A complex of aluminum substituting for silicon and boron substituting for silicon in 3C-silicon carbide (space group F$\bar{4}$3m) (in its lowest form at each charge) was studied in HSE (remark: not checked against measurements), where its lowest principal value of the elastic dipole (positive if it expands the crystal) (charge 0) equals -6.3 eV, its middle principal value of the elastic dipole (positive if it expands the crystal) (charge 0) equals -0.3 eV and its highest principal value of the elastic dipole (positive if it expands the crystal) (charge 0) equals 1.1 eV.
Within DD-r²SCAN, a complex of lanthanum substituting for aluminum and silicon substituting for aluminum in α-alumina (in its lowest form at each charge) (remark: not checked against measurements) is found to have a lowest principal value of the elastic dipole (positive if it expands the crystal) (charge -1, Fermi level at the valence band top) of 31.1 eV, a middle principal value of the elastic dipole (positive if it expands the crystal) (charge -1, Fermi level at the valence band top) of 54.3 eV and a highest principal value of the elastic dipole (positive if it expands the crystal) (charge -1, Fermi level at the valence band top) of 61.0 eV.